diffusion of the O interstitial or interstitialcy along the (10-13) twin boundary in WC-type TaN by r2SCAN (remark: not checked against measurements) => segregation energy from the same defect in bulk TaN (negative if bound) -3.28 eV